Calculated properties

intermetallic Mg₄HfPd₄Al (Cmmm) was studied in DFT (r2SCAN), where its net magnetic moment equals 0.00 μB/atom.

Within DFT (r2SCAN), Ti₂K₂Si₂O (I4/mmm) is found to have a net magnetic moment of 0.00 μB/atom.

VLi₄Rb₂SbS₈ (P4̄2m) was studied in r2SCAN+rVV10, where its net magnetic moment equals 0.00 μB/atom.

Within DFT (r2SCAN), Cs6Cu12ScTi2Mo2ReTe8Se12S4 (Pm) is found to have a net magnetic moment of 0.00 μB/atom.

Within r2SCAN+rVV10, Zn₃Se₂S (Cc) is found to have a net magnetic moment of 0.00 μB/atom.

Within DFT (r2SCAN), the platinum niobium nitride Pt₂Nb₄N₃ (P3̄m1) is found to have a net magnetic moment of 0.00 μB/atom.

PbSiC₂ (P3m1) was studied in DFT (r2SCAN), where its net magnetic moment equals 0.00 μB/atom.

Within DFT (r2SCAN), the rubidium sodium gadolinium hydride Rb₂NaGdH₆ (Fm3̄m) (remark: the magnetic order is undecided) is found to have a net magnetic moment of 0.00 μB/atom.

Within DFT (PBEsol), the actinium gallium aluminum oxide Ac₂GaAlO₆ (Fm3̄m) is found to have a net magnetic moment of 0.00 μB/atom.

Al3IrTe6 (P-31c) was studied in r2SCAN+rVV10, where its net magnetic moment equals 0.00 μB/atom.

the lutetium zinc cobalt sulfide LuZn₈Co₁₅S₃₂ (R3̄m) was studied in HSEsol, where its net magnetic moment equals 0.00 μB/atom.

GdHg8P15 (P3m1) was studied in r2SCAN+rVV10 (remark: the magnetic order is undecided), where its net magnetic moment equals 0.29 μB/atom.

Within r2SCANh, Sn₈PtSrBa₆O₂₄ (Amm2) is found to have a net magnetic moment of 0.00 μB/atom.

Within HSE06+D3, SbAsTeSe₂ (P2₁/c) is found to have a net magnetic moment of 0.00 μB/atom.

the magnesium zinc gallium sulfide MgZnGa₂S₅ (Pm) was studied in hybrid DFT (HSE06), where its net magnetic moment equals 0.00 μB/atom.

Within DFT (r2SCAN), RaSiC₃ (P6/mmm) is found to have a net magnetic moment of 0.00 μB/atom.

Within hybrid DFT (HSE06), SnAlCuLiRbS₅ (P222₁) is found to have a net magnetic moment of 0.00 μB/atom.

Al₂Cu₂TeSe₃ (C2) was studied in hybrid DFT (HSE06), where its net magnetic moment equals 0.00 μB/atom.

Hg₂S₄O₄ (P1̄) was studied in r2SCAN+rVV10, where its net magnetic moment equals 0.00 μB/atom.

Within DFT (r2SCAN), the calcium zinc oxide Ca₃ZnO₄ (I4̄3m) is found to have a net magnetic moment of 0.00 μB/atom.

cubic cesium silver indium chloride was studied in r2SCAN+rVV10, where its net magnetic moment equals 0.00 μB/atom.

Within DFT (r2SCAN), the bismuth oxide Bi₄O₇ (P1̄) is found to have a net magnetic moment of 0.00 μB/atom.

GaCl2F (Immm) was studied in DFT (r2SCAN), where its net magnetic moment equals 0.00 μB/atom.

Hf₇Sr₂C₇O₂ (I4/mmm) was studied in DFT (r2SCAN), where its net magnetic moment equals 0.00 μB/atom.